Computed values

Compound	Symmetry	System	Theory	Remark	Formation energy per atom [eV/atom]
AlGaAs2	Cm, No. 8	Cm order with 44% unlike pairs	PBEsol+D3(BJ)	doubtful: it includes the strain energy of another functional's geometry	-0.32
HfZr2NbSi4	Pmm2, No. 25	-	PBEsol	-	-0.55